DFT results

BeMn2N3 [I-4m2] was studied in r2SCAN+rVV10, where its E_form equals -0.56 eV/atom. Within PBE, Mn3N2 (manganese(II) nitride) [I4/mmm] (non-spin-polarized) is found to have a theoretical density of 7.35 g/cc, an atomization energy per atom of 4.45 eV/atom and an electronic DOS g(EF) of 1.97 per eV per atom. Nd2Zn17 [R-3m] was studied in r2SCAN, where its theoretical density equals 7.70 g/cc, its formation energy with respect to competing phases equals -7 meV per atom and its electronic DOS g(EF) equals 0.20 per eV per atom. Au3Lu3Sb4 [I-43d] was studied in r2SCAN+rVV10, where its E_form equals -0.80 eV/atom. Li2Se4SiZn [Pc] was studied in r2SCAN, where its lightest principal electron mass equals 0.52 m_0, its m*e along the heaviest axis equals 1.28 m_0, its m*_DOS,e equals 2.40 m_0, its energy separation to the next conduction band at the CBM equals 0.57 eV, its minimum energy separation to the next conduction band for states near the CBM equals 0.00 eV and its energy separation between the CBM and the opposite-spin conduction band edge equals 0.00 eV. Within r2SCAN+U, CoKO2 [Pna21] is found to have a maximum local magnetic moment of 2.71 Bohr magnetons, a Js of 0.00 T and an energetic preference for ferromagnetism over the lowest-lying alternative ordering of -244 meV per magnetic atom. Within HSE06, YWN3 [Ama2] is found to have a calculated electronic band gap of 2.49 eV. O6Ra2TaY [Fm-3m] was studied in PBEsol, at 300 K with vibrations, where its PBEsol volume at 300 K including vibrational effects equals 15.42 A^3/atom. HMn2O4 [P21] was studied in r2SCAN+U, where its E_form equals -1.72 eV/atom. Experiment gives Mg3BN3 (hexagonal, Mg3BN3(I), low-pressure phase, P63/mmc) a density of 2.39 g/cm³. Mg3BN3 [P-6m2] was studied in HSE06, where its calculated smallest valence-to-conduction band separation at the same k-point equals 2.63 eV, its theoretical density equals 2.41 g/cc and its formation energy with respect to competing phases equals 40 meV per atom. I6RaSr2 [P31m] was studied in r2SCAN, where its r2SCAN-calculated ε_inf equals 3.79. Within diffusion Monte Carlo on cohesion (with LDA's fixed nodes, against r2SCAN+rVV10), barite-type potassium chlorate(VII) is found to have a change in cohesive energy on going from DFT to diffusion QMC of -0.26 eV/atom.